First-principles data

Task: estimate the evGW@r²SCAN result for tetragonal Ba₂InO₃Br [No. 129] ((001)-plane biaxial strain: +1%).
Answer: calculated smallest direct gap 4.231 eV

Task: estimate the evGW0@r²SCAN result for orthorhombic SnSi₃ [No. 59] ((010) biaxial strain, ε∥ = -2.25%, ε⊥ = 0).
Answer: calculated band gap 0.70 eV

Q: What does PBEsol give for cubic LiK₂AlCl₆ [No. 225]?
A: The shear modulus (Hill average) is 15.69 GPa, the Young's modulus (Hill average) is 39.57 GPa, the elastic constant C11 is 45.26 GPa, the elastic constant C12 is 18.84 GPa and the elastic constant C44 is 17.59 GPa.

Task: estimate the r2SCAN result for monoclinic Ba₂SnS₃ [No. 15].
Answer: formation energy -1.77 eV/atom

Task: estimate the PBEsol result for monoclinic AlGaSSe₂ [No. 9].
Answer: longitudinal speed of sound in a polycrystal 3.500 km/s, transverse speed of sound in a polycrystal 1.834 km/s and elastic Debye temperature 203.7 K

Task: estimate the HSE06 result for rhombohedral Pt₂Au₃ [No. 166] ((0001)-plane biaxial strain: -2%).
Answer: density of states within about 0.2 eV of the Fermi level 0.335 states/eV per atom, energy relative to the unstrained cell 14.71 meV/atom and mean in-plane stress, positive in tension -7.133 GPa

Q: What does r2SCAN give for Mn3Mo [Immm] (-2.4% biaxial strain in the (001) plane) (remark: doubtful)?
A: The lowest optical phonon at the zone centre (negative if imaginary) is 121.3 cm⁻¹.

Task: estimate the PBEsol result for MnSb2 [I4/mcm].
Answer: bulk modulus 70 GPa

Q: What does PET-MAD-S 1.6 (machine-learned potential) give for Li2LuBiTe4 [P2/m] (remark: without LO-TO splitting)?
A: The highest zone-center phonon is 192 cm-1.

Q: What does r2SCAN give for tetragonal HgZnSe₂ [No. 122]?
A: The electron effective mass is 0.05 m_e.

Q: What does TASK give for trigonal Al₃PAs₂ [No. 156] (lattice parameters set to Al₃PSb₂ values)?
A: The calculated band gap is 2.57 eV.

Q: What does r²SCAN+rVV10 give for SrNiRuGe2 [I-4m2]?
A: The volume is 18.3 Å³/atom.

Task: estimate the HSE12s result for monoclinic In₈SnPb [No. 12].
Answer: volume 27.3 Å³/atom

Q: What does r2SCAN give for ZrVNb2 [Imm2]?
A: The density of states within about 0.4 eV of the Fermi level is 1.186 states/eV per atom, the spin polarisation near the Fermi level is -1.20 %, the largest spin moment on one atom is 2.295 μB and the energy of mixing from VNb and ZrNb in the Fd-3m structure is -16.06 meV/atom.

Task: estimate the HSE06 result for SrFe2Sb2 [P-3m1] (on the lattice of SrMn2Sb2) (remark: doubtful: it relaxed to a cell whose proportions differ from the given one's by over 8%).
Answer: lowest optical phonon at the zone centre (negative if imaginary) -286.0 cm⁻¹

Task: estimate the rev-vdW-DF2 result for tetragonal K₂TlTaSe₄ [No. 121].
Answer: lowest optical phonon at the zone centre (negative if imaginary) 34.50 cm⁻¹